Calculated properties

r2SCAN run on cubic HgZn₃S₄ in P4̄3m finished: energy of formation = -0.79 eV per atom
HSE06 run on triclinic AgCuCdSnSe₃S in P1 finished: energy of formation = -0.47 eV per atom
r2SCAN run on rhombohedral In₃AlN₄ in R3m finished: energy of formation = -0.37 eV per atom
MACE-MPA-0 (machine-learned potential) run on YLuBiO2 in I4mm finished: energy of formation = -2.78 eV per atom
r2SCAN run on trigonal TiZr₂MoN₄ in P3m1 (remark: doubtful) finished: energy of formation = -1.23 eV per atom
SG4 run on orthorhombic Si₆C₃Sn₂Ge in Fmm2 finished: energy of formation = 0.38 eV per atom
r2SCAN run on tetragonal Al₂TeSe₄ in I4/m finished: energy of formation = -0.73 eV per atom
rSCAN run on tetragonal TaMoGa in I4mm finished: energy of formation = -0.23 eV per atom
r2SCAN run on rhombohedral KLaCs₂I₆ in R3 finished: energy of formation = -1.92 eV per atom
SCAN run on hexagonal Sc₃Y₂GaN₆ in P6̄m2 (remark: doubtful: it includes the strain energy of another functional's geometry) finished: energy of formation = -1.65 eV per atom
r2SCAN run on tetragonal MgPt₆Sn in P4/mmm finished: energy of formation = -0.52 eV per atom
MS-B86bl run on tetragonal BaMg₂Zn₂ in I4/mmm finished: energy of formation = -0.13 eV per atom